First-principles data

[PET-OMat-S (machine-learned potential)] In₂Al₅P₃Sb₄ (space group Cm), neutral Al antisite on the P site (next to 1 Al and 3 In), supercell size: 42 atoms, reference: pure elements: defect formation enthalpy ΔHf = 2.41 eV
[HSEsol] HfIrIn (space group P-62m), (10-10) surface, 22.1 Å film: density of states within about 0.2 eV of the Fermi energy = 0.186 states/eV per atom
[DFT-HSE06] Cs2BeO2 (space group C2/m), (010) surface, 11.7 Å film: ionization energy = 3.68 eV
[DFT-r2SCAN] FePt₃ (space group P4/mmm), Re dopant on a Fe site, 1 in every 8 substituted: density of states within about 0.4 eV of the Fermi energy = 0.770 states/eV per atom, near-EF spin polarization = -7.44 %, total magnetization of the cell = 4.894 μ_B, largest single-site spin moment (m_max) = 3.533 μ_B
[r2SCAN+SOC] AuSn4Sb3 (space group Pmn21), In substituting for Sn (site 1 of 3), 1 in 16: density of states within about 0.4 eV of the Fermi energy = 0.198 states/eV per atom
[DFT-HSE06] rhombohedral BaBiO₃ (101̄0) surface, 3.6 Å thick (remark: doubtful: this k-mesh is coarse for a metal): ionization energy = 5.85 eV
[TASK] HfTeHI (space group R3m), neutral missing I atom, 28-atom host supercell: total magnetization of the cell = 1 μ_B, largest single-site spin moment (m_max) = 0.130 μ_B
[DFT-HSE06] TiHf₄NbC₆ (space group P3m1), N dopant on a C site (site 1 of 6), 1 in every 24 substituted: density of states within about 0.4 eV of the Fermi energy = 0.141 states/eV per atom
[HISS] α-FeSO4 (space group Cmcm), neutral Fe-on-S antisite, 36-atom cell (remark: doubtful: the result may owe much to the strain of another method's geometry): calculated maximum gap around the Fermi energy = 1.343 eV, calculated electronic gap between occupied and empty levels = 0.368 eV
[HISS] CoCu₂Al₂ (space group I4mm): calculated energy gap = 0.00 eV
[DFT-r2SCAN] CsK₂Br₃ (space group Immm), neutral missing Br atom (site 2 of 2), supercell size: 30 atoms, reference: pure elements: defect formation enthalpy ΔHf = 4.46 eV
[PET-OMat-S (machine-learned potential)] MgCdZnSe₃ (space group P3m1), neutral missing Zn atom, supercell size: 54 atoms, reference: pure elements: defect formation enthalpy ΔHf = 2.58 eV
[HSE03] tetragonal Heusler FeRh₂Sn (100) surface, 8.2 Å thick (remark: doubtful: it includes the strain energy of another functional's geometry): specific surface energy = 1.79 J m-2
[rVV10] MnCo₂Se₆ (space group C2/m), 2D slab, 2-layer: density of states within about 0.2 eV of the Fermi energy = 0.490 states/eV per atom, near-EF spin polarization = 8.80 %, largest single-site spin moment (m_max) = 2.790 μ_B
[HSE12s] Ti4MoC5 (space group R-3m), B substituting for C (site 1 of 3), 1 in 20: density of states within about 0.4 eV of the Fermi energy = 0.165 states/eV per atom
[DFT (LDA)] In₃Se₄ (space group R3̄m), Ta dopant on an In site (6-fold site), 8.33% Ta doping: density of states within about 0.4 eV of the Fermi energy = 0.348 states/eV per atom